Simulation summary

## LiPbCeBr6 (space group P-31c, #163)
r²SCAN+U results
electrons per atom (filled shells, Br 4p): 5.4
band centre from the valence band top (filled shells, Br 4p): -2.28 eV